Computed values

[PBEsol on HSE06 geometries] wurtzite GaN (P63mc), Fe on Ga's site next to Mg on Ga's site, charge -1, spin 5/2, about Cs symmetry, nucleus: Ga with 4 N at 1.91 to 1.96 Å, 3.21 Å from the atom with the most spin, mean of 2 alike (remark: the isotropic part lacks core polarization): isotropic hf interaction constant a of ⁶⁹Ga = 10.3 MHz, Ga-69 dipolar hyperfine constant A_dip (A∥ = A_iso + 2A_dip) = 1.06 MHz